DFT results

1. TiPtNiAl (space group F-43m): SCAN atomic volume 13.6 A^3/atom
2. Mg3Hg2ZnS6 (space group P3m1): DFT-PBEsol atomic volume 22.9 A^3/atom
3. CdGaAsS (space group R3m), -2% (0001) biaxial strain: DFT-PBEsol atomic volume 22.9 A^3/atom
4. YScIn2N4 (space group P4mm): DFT (r2SCAN) atomic volume 12.9 A^3/atom